DFT results

According to DD-PBE0 on HSE06 geometries, a substitutional Cu impurity at the Zn site in wurtzite ZnO (charge +1, spin 1, about C1 symmetry, nucleus: O with 1 Cu at 1.91 Å and 3 Zn at 1.99 to 2.02 Å, 1.91 Å from the atom with the most spin) has an a_iso(¹⁷O) of -6.44 MHz, an axial component of the ¹⁷O hyperfine tensor, (A∥ − A_iso)/2 of 5.27 MHz and a local spin population from Voronoi analysis of 0.119 electrons. According to HSE06 ΔSCF on r2SCAN+rVV10 geometries, a C atom (bonded to 3 H and Si; C-Si 1.86 Å) of intact adsorbed SiMe3(OMe) on clean α-Al₂O₃(0001) slab (adsorbed at an areal density of 0.73/nm²) (remark: its lab check passed, but had no case like this; at best metastable, as a reacted form is lower) has a C 1s core-level binding energy (CLBE, from the surface's pre-adsorption vacuum level, aligned to one measured peak) of 290.22 eV.